{"formula": "cubic BN", "case": "defect pair of a C-for-N substitution and a B vacancy, charge state 0, S = 1, approximately C_3v symmetry", "xc": "HSE", "N↑ − N↓ summed over all B atoms [electrons]": -0.03, "N↑ − N↓ summed over all C atoms [electrons]": -0.08, "N↑ − N↓ summed over all N atoms [electrons]": 2.12}